Computed values

formula, space group, case, method, remark, result, expt.
ZrHfO4, Pc, "point defect Ga_Hf, net spin 0 μB at charge -1 and 1 μB at charge -2", HSE, one charge is never the lowest (negative U); the host itself traps this carrier about as well, charge-state transition level (−/2−) referenced to the VBM 5.46 eV; charge-state transition level (−/2−) under the CBM 0.16 eV, -
free-standing SnO monolayer with an H adatom, -, -, rev-vdW-DF2, an unsure charge correction; such values missed their lab check, charge-state transition level (−/2−) referenced to the VBM 3.97 eV; charge-state transition level (−/2−) under the CBM -0.92 eV; absolute (-1/-2) transition level (vacuum level = 0) -1.61 eV, -
Si, -, "point defect Pt_Si, net spin 1 μB at charge +1 and 0 μB at charge 0", HISS, the spin is unsure; this method missed its lab check, charge-state transition level (+/0) referenced to the VBM 0.45 eV; charge-state transition level (+/0) under the CBM 0.97 eV, "Si (Fd-3m): defect level above the valence band 0.35 eV (for Pt, donor, p-type), defect level below the conduction band 0.85 eV (for Pt, donor level, substitutional)"
F substitutional at the S site of freestanding single-layer 2H-MoS2, -, -, dielectric-dependent range-separated hybrid r2SCAN, such values missed their lab check, charge-state transition level (+/0) referenced to the VBM 1.45 eV; charge-state transition level (+/0) under the CBM 1.31 eV; absolute (+1/0) transition level (vacuum level = 0) -5.21 eV; charge-state transition level (0/−) referenced to the VBM 2.56 eV; charge-state transition level (0/−) under the CBM 0.19 eV; absolute (0/-1) transition level (vacuum level = 0) -4.10 eV, -
Ge, -, "point defect Ni_Ge, net spin 2 μB at charge 0 and 1 μB at charge -1", HSE, the spin is unsure, charge-state transition level (0/−) referenced to the VBM 0.12 eV; charge-state transition level (0/−) under the CBM 0.67 eV, "Ge (Fd-3m): defect level above the valence band 0.22 eV (for Ni, deep acceptor), defect level below the conduction band 0.3 eV (for Ni, acceptor)"
Re_Mo–V_Se complex in free-standing monolayer 2H-MoSe2, -, -, r2SCAN+rVV10, such values missed their lab check, charge-state transition level (+/0) referenced to the VBM 0.35 eV; charge-state transition level (+/0) under the CBM 1.22 eV; absolute (+1/0) transition level (vacuum level = 0) -5.23 eV; charge-state transition level (0/−) referenced to the VBM 1.36 eV; charge-state transition level (0/−) under the CBM 0.21 eV; absolute (0/-1) transition level (vacuum level = 0) -4.22 eV, -
zinc-blende BP, F-43m, Sb on B's site, G0W0@r2SCAN + r2SCAN relaxation energies, an unsure finite-size correction; not converged with the cell's size; not checked against measurements, charge-state transition level (2+/+) referenced to the VBM 1.16 eV, -
nitrogen substituting for oxygen in amorphous InGaZnO4 generated with a cooling rate of 3 K/ps, -, "at an O site originally bonded to Zn at 1.97 Å, In at 2.10 Å, In at 2.27 Å, In at 2.45 Å", HSE, "a learned potential made the glass; not checked against measurements, and a related check on crystals missed; one site in one model", charge-state transition level (+/−) referenced to the VBM 1.74 eV, -
B-Ta2O5, C2/c, point defect Ca_Ta, r2SCAN with HSE06 band edges + a polaron self-interaction correction, a charge may not be stable; the host's gap is unsure; the carriers probably lie mostly on the host's atoms, charge-state transition level (2−/3−) referenced to the VBM 1.43 eV; charge-state transition level (2−/3−) under the CBM 3.31 eV, -
sellaite (MgF2), -, point defect Zn_Mg, DD-RSH-CAM, the host's gap may be too wide, charge-state transition level (+/0) referenced to the VBM 2.46 eV; charge-state transition level (+/0) under the CBM 11.75 eV; charge-state transition level (0/2−) referenced to the VBM 12.92 eV; charge-state transition level (0/2−) under the CBM 1.28 eV, -
4H-SiC, P63mc, "point defect Au_C, on the 2b site with 4 Si neighbours at a mean 1.88 Å", G0W0@r2SCAN + r2SCAN relaxation energies, "spin-orbit coupling matters here, and is left out; less sure for a partly filled d or f shell; the host's gap may be too narrow; a doubtful quasiparticle; not converged with the cell's size; not checked against measurements", charge-state transition level (0/−) referenced to the VBM 3.05 eV, -
β-Si3N4, P63/m, "vanadium (V, which isn't a vacancy) on Si's site, in its lowest form at each charge", r²SCAN, not checked against measurements, "charge-state transition level (0/−) referenced to the VBM 2.37 eV; pressure coefficient of the (0/-1) transition level relative to the valence band maximum 16 meV/GPa; d(E_C − E_T)/dp, 0/-1 level -2 meV/GPa", -
Ge4Se3S, P-1, "point defect As_Se, an ordered alloy, on the 2i site with 3 Ge neighbours at a mean 2.57 Å", DD-RSH-CAM, may be too deep; this method missed its lab check, charge-state transition level (0/−) referenced to the VBM 0.20 eV; charge-state transition level (0/−) under the CBM 1.21 eV, -
Al7ScN8, Cm, "point defect P_Al, an ordered alloy, on the 2a site with 4 N neighbours at a mean 1.91 Å", r2SCAN with HSE06 band edges, the host's gap may be too narrow, charge-state transition level (2+/0) referenced to the VBM 3.76 eV; charge-state transition level (2+/0) under the CBM 1.58 eV, -
additional silver atom in the amorphous SiO2 matrix, -, mean over cells' lowest sites, DD-PBE0 on r2SCAN geometries, not checked against measurements; a learned potential made the glass; an electronic state is unsure; this method may prefer other sites, charge-state transition level (2+/+) referenced to the VBM 0.35 eV, -
2H-WS2, P63/mmc, Ir on W's site, r2SCAN+rVV10 with HSE06 band edges, "spin-orbit coupling matters here, and is left out; less sure for a partly filled d or f shell", charge-state transition level (+/0) referenced to the VBM 0.37 eV; charge-state transition level (+/0) under the CBM 1.21 eV; charge-state transition level (0/−) referenced to the VBM 0.81 eV; charge-state transition level (0/−) under the CBM 0.77 eV, -